Calculated properties

When the bound Cl–vacancy pair, with the vacancy on the Ni site, in Ni3Al (Pm-3m) (4 Ni and 4 Al around the chlorine atom) is calculated with r2SCAN (remark: run without spin, though r2SCAN would give the crystal moments), the shortest chlorine-nickel distance is 2.18 Å, the shortest chlorine-aluminum distance is 2.71 Å and the off-centre distance of chlorine from the closest ideal nickel site (vacated) is 0.62 Å.

When Cl-for-Si substitution at the (111) twin boundary of MnP-structure NiSi (with 0.88 solute atoms per square nanometre) is calculated with r2SCAN, the minimum Cl-Ni internuclear distance is 2.25 Å and the normal expansion relative to the clean grain boundary is 0.06 Å.